Simulation summary

| Crystal | Space group | Functional | Result |
|---|---|---|---|
| GeS3Sr2 | C2/c, no. 15 | MACE-MPA-0 (machine-learned potential) | highest zone-centre vibration of the computed cell 254.3 cm⁻¹ |
| Cd2PbSe4Zn | Cm, no. 8 | PET-OMat-S (machine-learned potential) | highest zone-centre vibration of the computed cell 186.2 cm⁻¹; energy relative to the Pm order with 62% unlike pairs -12.92 meV/atom |
| CrAg2 | I4/mmm | PET-OMat-S (machine-learned potential) | highest zone-centre vibration of the computed cell 185.0 cm⁻¹ |
| F6K2LaNa | P4/mcc, no. 124 | PET-MAD-S 1.6 (machine-learned potential) | highest zone-centre vibration of the computed cell 512.7 cm⁻¹; energy relative to the I4/m order 54.10 meV/atom |